First-principles data

DFT (PBEsol) run on Ti3Ni4As4 (space group I-42m), P substituting for As (site 2 of 2), 1 in 12 finished: energy of substitution = -0.40 eV
DFT (r2SCAN) run on La3Au2Ag3 (space group P31m), Cu_Au, substitution level 1/6 finished: energy of substitution = 1.40 eV